DFT (PBEsol) run on Ba₂H₂Se (I4/mmm) finished: computed Eg^dir = 2.042 eV